Crystal; Case; Method; Remark; Adsorption energy (negative if bound) [eV]
SiH4 adsorbed on amorphous Al2O3 with 7.2 F per nm²; coverage 0.90 per nm², intact; HSE06-D3//r2SCAN+rVV10; "not checked against measurements; one small patch, and a learned potential made the glass; the surface is metastable, as it has a lower form"; -0.52